First-principles data

With HSE06 hybrid DFT, we obtain for a neutral selenium vacancy (V_Se) (next to 1 As) in a sheet of AsSe₂ (30-atom cell) (remark: doubtful) an ionization potential of 5.43 eV.

With DFT (PBEsol), we obtain for a two-dimensional crystal of Mo₂SSe₂Te (remark: doubtful) an ionization potential of 5.38 eV.

Calculations on a (010) surface slab of AuInTe₃Zr (about 8 Å thick (on the ordered crystal's own axes)) with HSE06 hybrid DFT yield an ionization potential of 4.13 eV.

With r2SCAN+rVV10, we obtain for the (110) surface of LiFeSi2O6 in C2/c (12.6 Å film) (remark: not the ground state) an ionization potential of 6.97 eV.

Calculations on the (100) surface of In2AlAs3 in C2 (18.9 Å film) with r2SCAN meta-GGA yield an ionization potential of 5.27 eV.

With N12, we obtain for the (110) Ge₂Si₂Sn surface in C2/m (8.0 Å film, hydrogen-capped) an ionization potential of 4.59 eV.

With r2SCAN meta-GGA, we obtain for the (112̄0) Cl₆InRbSn surface in P312 (14.1 Å film) an ionization potential of 7.00 eV.

With r2SCAN meta-GGA, we obtain for the (010) surface of BaV2O6 in C2/m (3.7 Å film) an ionization potential of 7.19 eV.

Calculations on the (11-20) surface of In2GaNSb2 in P3m1 (10.3 Å film) with HSE06 hybrid DFT (remark: doubtful: this k-mesh is coarse for a metal) yield an ionization potential of 4.64 eV.

Calculations on the (110) NOTa surface in I4₁md (9.7 Å film) with WC yield an ionization potential of 6.28 eV.

Calculations on the (11-20) surface of Li2TlAsI6 in R-3 (10.8 Å film) with r2SCAN meta-GGA yield an ionization potential of 6.36 eV.

With PBEsol+D3, we obtain for a two-dimensional crystal of Ga₂SeTe in Pnma (2 layers) an ionization potential of 5.10 eV.

With HSE06 hybrid DFT, we obtain for the (100) BeHgTe₅Zn₃ surface in Imm2 (8.5 Å film) an ionization potential of 5.44 eV.

With HISS, we obtain for the (001) BaO₃Ti surface in P2₁/m (6.3 Å film) an ionization potential of 6.73 eV.

Calculations on the (110) As₂In₃Sb surface in Cmc2₁ (8.6 Å film) with r2SCAN meta-GGA yield an ionization potential of 5.17 eV.

Calculations on the (110) surface of TlCuHfS3 in Cmcm (3.5 Å film) with DFT (PBEsol) yield an ionization potential of 4.50 eV.

Calculations on the (100) Cd₂STe surface in Pmn2₁ (6.5 Å film) with DFT (PBEsol) yield an ionization potential of 5.56 eV.

With rev-vdW-DF2, we obtain for the (100) HfMg₂O₄ surface in C2/m (5.3 Å film) an ionization potential of 6.29 eV.

With TASK, we obtain for the (101̄0) HgPo surface in P3₁21 (5.3 Å film) an ionization potential of 4.55 eV.

Calculations on a neutral tellurium-on-indium antisite (Te_In) in a sheet of AuInTe₂ (32-atom cell) with r2SCAN+D3(BJ) yield an ionization potential of 4.99 eV.

With WC, we obtain for the (100) GeHfO₄ surface in P4̄2₁m (9.2 Å film) an ionization potential of 7.34 eV.

With DFT (PBEsol), we obtain for the (101̄0) FNTh surface in R3̄m (5.7 Å film) an ionization potential of 3.75 eV.

With r2SCAN meta-GGA, we obtain for the (100) surface of zircon-type LuVO4 in I41/amd (7.0 Å film) an ionization potential of 7.74 eV.

With r2SCAN meta-GGA, we obtain for the (010) Hg₂MgTe₃ surface in Imm2 (13.8 Å film) an ionization potential of 5.54 eV.